First-principles data

At the LAK on r2SCAN geometries level, a Ga atom (bonded to 4 O; 2.80 Å from the defect) at interstitial H (charge -1; as a hydroxyl; nearest metals Ga at 2.3 Å, Zn at 2.5 Å, Ga at 2.5 Å, Ga at 2.8 Å and Zn at 3.0 Å) in amorphous mixed oxide of indium, gallium and zinc in the atomic proportions 1:1:2 (remark: such values missed their lab check; a learned potential made the glass; metals trap two of the electrons, and in HSE06 such forms are almost never as stable as charge +1; includes a lasting rearrangement of the glass) shows a quadrupole coupling C_Q of ⁷¹Ga of -13.0 MHz.
At the PBEsol level, C at the Σ11 (113)[1-10] symmetric tilt grain boundary of fcc Au (one segregated atom for every 0.71 nm² of boundary) (remark: only its sign in r2SCAN was checked against measurements) shows a Rice-Wang change in the work of separation per solute atom (negative if embrittling) (solute at its most stable site on either fracture surface) of -0.50 eV.
At the r2SCAN level, Cu substituting for Ga at a c-type threading screw dislocation (TSD) in GaN [P6_3mc, no. 186] (Burgers vector b = [0001], ξ ∥ [0001], most stable core structure found, defect spacing of 10.4 Å along the dislocation line) (remark: this method missed its lab check in Si) shows a binding energy to the dislocation (positive if they attract, Fermi level at mid-gap, charge +1 at the core and -1 in the bulk) of 3.30 eV, a binding energy to the dislocation (positive if they attract, charge +1) of 4.56 eV, a binding energy to the dislocation (positive if they attract, charge 0) of 3.47 eV, a binding energy to the dislocation (positive if they attract, charge -1) of 1.99 eV and a binding energy to the dislocation (positive if they attract, charge -2) of 2.25 eV.
According to RPBE on rescaled r2SCAN geometries, the Cu-C pair (Cu on Mo's site and interstitial C) in Mo [Im-3m] (108-site supercell) (remark: not checked against measurements; the interaction reaches far, so further shells and periodic images may matter) has a binding energy (of the most stable configuration found, positive if they attract) of 0.629 eV.
At the r2SCAN ΔSCF on r2SCAN+rVV10 geometries level, a C atom (in C5H12CuNO; bonded to 3 H and N; 2.8 Å above the adsorbate-free surface's top heavy atom) of the adsorbed product of the step O-H* + Cu(dmap)2 → O-Cu(dmap)* + Hdmap (dmap = 1-dimethylamino-2-propoxo) on α-cristobalite SiO2(101) surface with 4.9 single silanol groups per nm² (coverage 0.61 × 10¹⁴ cm⁻²) (remark: not checked against measurements; the product may have lower forms) shows a core-level C 1s binding-energy shift (relative to C bonded to 4 H in gaseous CH4) of 1.44 eV, an initial-state part of the C 1s shift (relative to C bonded to 4 H in gaseous CH4) of 2.80 eV and a final-state (screening) part of the C 1s shift (relative to C bonded to 4 H in gaseous CH4) of -1.36 eV.
At the optB88-vdW//rev-vdW-DF2 level, the reaction Al(CH3CH(CH2)CH3)2(acac)* → Al(CH3CH(CH2)CH3)2* + acac* on Al/Cu-terminated η2-CuAl(001) (axes b < c < a) (acac: acetylacetonate) (remark: the same calculation in rev-vdW-DF2 missed its lab check; only an estimate, as no saddle converged) shows an activation barrier from the adsorbed reactant of 1.63 eV and an energy of the transition state relative to the gas-phase reactant of -1.11 eV.
At the HSE06 level, the scandium-hydrogen pair (Sc_Hf–H_i) in monoclinic HfO2 (lowest formation energy configuration for each q) (remark: not checked against measurements) shows a transition level above valence band (+1/0) of 0.35 eV, a pressure coefficient of the transition level's height above the valence band (+1/0) of -7 meV/GPa and a pressure coefficient of the transition level's depth below the conduction band (+1/0) of 7 meV/GPa.
At the PBEsol on rescaled r2SCAN geometries level, a freestanding 1.76-nm-thick (101)-oriented thin film of Ta2Si [I4/mcm, no. 140] (27 atomic layers thick, terminated on each side by Ta 0.34 Å above the next Si plane before relaxation, current in the [1-1-1] direction at 300 K) (remark: not checked against measurements) shows a ballistic conductance per width of 5.74 G₀/nm, a ballistic conductance per cross-sectional area of 0.254 ×10¹⁵ S/m², a ratio to the bulk's ballistic conductance per area of 0.574 and a ratio to the bulk's conductivity (at the same constant relaxation time) of 0.266.